Calculated properties

crystal & case & theory & remark & O K-edge absorption intensity at the top of peak 1 of 3 (as a cross section) [Mb] & oxygen K-edge photoabsorption cross section at peak 2 of 3 [Mb] & oxygen K-edge X-ray absorption cross section at peak 3 of 3 [Mb] \\
\hline
amorphous InGaZnO4 & O atom (neighbours Ga at 1.97 Å (which has 4 O), Ga at 1.99 Å (4 O), Ga at 2.02 Å (4 O), Zn at 2.20 Å (5 O); 2.43 Å from the defect) at an O vacancy (charge +2; the missing O was bonded to 1 Ga and 2 Zn; nearest metals Zn at 1.9 Å, Ga at 2.1 Å, Zn at 2.6 Å, Zn at 2.8 Å and Zn at 3.3 Å), 1 eV broadening, energy scale calibrated to ZnO's measured peak & r2SCAN with a full core hole & not checked against measurements; a learned potential made the glass & 1.56 & 0.69 & 0.47 \\